Ba2Zn7Cd (P-4m2), -1% uniaxial strain along [110] / r2SCAN meta-GGA / mean transverse strain: 0.486 %
trigonal Gd2InPd6 (P-3m1), -1.5% [0001] uniaxial strain / GGA-PBEsol / mean transverse strain: 0.545 %
tetragonal La2NiO4 (I4/mmm), +1.5% [001] uniaxial strain / r2SCAN meta-GGA (remark: not the ground state) / mean transverse strain: -0.481 %
trigonal Pb5Se6Sn (P-3m1), +2% [0001] uniaxial strain / HSE06 hybrid DFT / mean transverse strain: -0.653 %
rhombohedral B2Ga5InP8 (R3m), +1.6% [0001] uniaxial strain / r2SCAN meta-GGA / mean transverse strain: -0.308 %
rhombohedral Ag2AuCdSc4 (R-3m), +1% [0001] uniaxial strain / r2SCAN meta-GGA / mean transverse strain: -0.242 %
hexagonal Co4CuPd (P-6), +1.6% [11-20] uniaxial strain / GGA-PBEsol / mean transverse strain: -0.513 %
chalcopyrite AlCuSe2 (I-42d), +1% [001] uniaxial strain / HSE06 hybrid DFT / mean transverse strain: -0.395 %